{"compound": "O vacancy with added NH near the interface of SiO2 on the polar faces of 4H-SiC", "system": "0.7 Å from interface 2 on the amorphous SiO₂ side, C-face (0001̄) 4H-SiC/SiO₂ interface", "method": "HSE06", "remark": "one site in one model; one charge is only metastable; its rebonding leaves an atom further out short of a bond; this method missed its lab check", "0/-1 CTL referenced to the 4H-SiC VBM [eV]": 4.41, "0/-2 CTL referenced to the 4H-SiC VBM [eV]": 3.69}